DFT results

DFT-PBEsol run on orthorhombic AsGaInSb [Pmm2, orthorhombic] finished: mean atomic volume = 28.4 Å³ per atom
DFT-PBE run on monoclinic GaInN₆Sc₄ [C2/m, monoclinic], biaxial ε∥ = -4.5%, (001) plane (remark: doubtful) finished: electron effective mass m* = 0.45 m0
AM05 run on orthorhombic FeHSe₂ [Cmcm, orthorhombic] (remark: doubtful: it includes the strain energy of another functional's geometry) finished: formation enthalpy = -0.07 eV per atom
PBE+U run on orthorhombic Co₃Eu₃Ga [Cmcm, orthorhombic] finished: formation enthalpy = -0.02 eV per atom
revPBE run on bcc niobium metal finished: D(E) averaged from about 0.2 eV below to about 0.2 eV above EF = 1.541 states/eV per atom, average vF = 5.522 10⁵ m/s
DFT-PBE run on trigonal Ge₂SbScTe₅ [P3m1, trigonal], biaxial ε∥ = -0.75%, (0001) plane (remark: doubtful) finished: electron effective mass m* = 0.47 m0
SevenNet-l3i5 (machine-learned potential) run on rhombohedral CNNb₂ [R3̄m, rhombohedral], biaxial ε∥ = +1.2%, (0001) plane finished: mean atomic volume = 11.3 Å³ per atom
PET-OMat-S (machine-learned potential) run on monoclinic GeHfSi₃Zr₃ [Pm, monoclinic] (remark: without LO-TO splitting) finished: highest Γ-point phonon frequency = 378 cm⁻¹
DFT-PBEsol run on CdAl7 [P4/mmm] finished: mass density = 3.679 g/cm³, mean nearest-neighbour distance = 2.849 Å, cell length a = 5.789 Å, lattice parameter c = 4.058 Å, average Cd-site bond length (12 nearest neighbors) = 2.911 Å
DFT-r2SCAN run on trigonal ordered In₀.₂₅Ga₀.₇₅N [P3m1, trigonal] finished: directionally averaged hole effective mass (harmonic mean) = 0.473 m0
PET-OMAD-S (machine-learned potential) run on rhombohedral Hg₇Se₃Te₅Zn [R3m, rhombohedral], biaxial ε∥ = +1.5%, (0001) plane finished: strain energy per atom = 3.246 meV atom⁻¹, average in-plane stress (σxx + σyy)/2 (tensile > 0) = 1.089 GPa
DFT-r2SCAN run on tetragonal BGaP₂ [P4̄m2, tetragonal], biaxial ε∥ = -3%, (001) plane finished: mean atomic volume = 15.0 Å³ per atom
DFT-PBEsol run on monoclinic Ge₂O₈SnZr [P2/m, monoclinic] finished: electron effective mass m* = 0.28 m0
DFT-PBEsol run on tetragonal In₂S₂Te [I4/mmm, tetragonal] finished: cell length a = 4.815 Å, lattice parameter c = 9.867 Å, mass density = 6.117 g/cm³, mean nearest-neighbour distance = 2.798 Å
DFT-PBEsol run on orthorhombic InN₄Sc₂Y [Pmmm, orthorhombic], biaxial ε∥ = +1%, (100) plane finished: theoretical band gap Eg = 0.59 eV
AM05 run on orthorhombic ordered Ga₀.₅Al₀.₅Bi [Pmc2₁, orthorhombic] (remark: doubtful: it includes the strain energy of another functional's geometry) finished: formation enthalpy = 0.10 eV per atom